Within HISS, defect complex V_O + 2 F near the heterointerface of an amorphous SiO2 film on amorphous InGaZnO4 (at a depth of 5.6 Å in amorphous SiO2 from interface 1) (remark: one site in one model; shallow levels aren't counted; the defect moves or rebonds away from this site) is found to have a stable charge state at the VBM of amorphous InGaZnO4 of 2 e and a stable defect charge for the Fermi level at the bottom of the conduction band of amorphous InGaZnO4 of 0.00 e.